Computed values

With r²SCAN+rVV10, we obtain for C₁₂H₁₆O₂ [P2₁/c] an energy above hull of 147 meV/atom, a cohesive energy of 4.71 eV/atom and a density of 1.39 g/cm³.
With r2SCAN, we obtain for NaLi2AsF6 [R3] a nearest neighbours (Li–F) of 1.84 Å, a nearest neighbours (As–F) of 1.87 Å and a nearest neighbours (Na–F) of 2.32 Å.
Calculations on TaTe₆Zr₂ [C2/m] with r²SCAN+rVV10 yield a plasma frequency of 2.89 eV, a rms Fermi velocity of 4.89 ×10⁵ m/s, a resistivity times mean free path of 30.3 ×10⁻¹⁶ Ω m², a lowest plasma frequency of 1.14 eV, a highest plasma frequency of 3.46 eV and a resistivity times mean free path along best axis of 21.4 ×10⁻¹⁶ Ω m².
With HSE06, we obtain for NaNd2IrO6 [P21/c] (remark: 4f levels left out) a theoretical band gap of 1.59 eV.
With r2SCAN, we obtain for ZrCoRhAl [F-43m] an electrons per atom (filled shells, Al 3p) of 2.4 and a band centre from the Fermi level (filled shells, Al 3p) of -3.23 eV.
Calculations on C₂Ta₂V [R-3m] with r2SCAN yield a unscreened plasma energy of free electrons of 5.00 eV, a least unscreened plasma energy over polarisations of 4.72 eV, a lowest plasmon of 8.85 eV, a sunlight absorbed by an opaque piece of 43 %, a daylight through a 10 nm film of 20 % and a width of hyperbolic range of 0.00 eV.
With r2SCAN, we obtain for In₃Mg₃Ni₂Pt [P-62m] a width of hyperbolic range of 0.00 eV and a mean interband ε2 from 800 to 2500 nm of 45.
With r²SCAN+rVV10, we obtain for Na4SrSb2 [R-3m] an energy above hull of 29 meV/atom, a cohesive energy of 2.46 eV/atom, a density of 3.41 g/cm³ and a formation energy with spin-orbit coupling of -0.732 eV/atom.
With r2SCAN, we obtain for Cu₃Se₂Te₂Ti [Cmm2] a shear modulus of 16.5 GPa, a Young's modulus of 42.2 GPa, a Poisson ratio of 0.28, a density of 5.62 g/cm³, a hydrostatic bulk modulus of 30.9 GPa and a universal anisotropy index of 0.49.
With r²SCAN+rVV10, we obtain for Rb2NbCl6 [Fm-3m] a field gradient Vzz (Rb) of -0.64 ×10²¹ V/m², a field gradient's asymmetry (Rb) of 0.00, a quadrupole coupling size (Rb) of 2.07 MHz, a highest NQR line (Rb) of 1.03 MHz, a field gradient Vzz (Nb) of -14.3 ×10²¹ V/m² and a field gradient's asymmetry (Nb) of 0.00.
With r²SCAN+rVV10, we obtain for DyPr₃S₈Tl₄ [R-3m] a nearest neighbours (Dy–S) of 2.77 Å, a nearest neighbours (Pr–S) of 2.85 Å and a nearest neighbours (Tl–S) of 3.21 Å.
With r2SCAN, we obtain for Pb2Cd3(SeO3)4I2 [P2/c] a shear modulus of 15.6 GPa, a Young's modulus of 39.9 GPa, a Poisson ratio of 0.28, a density of 5.61 g/cm³, a hydrostatic bulk modulus of 26.6 GPa and a universal anisotropy index of 1.1.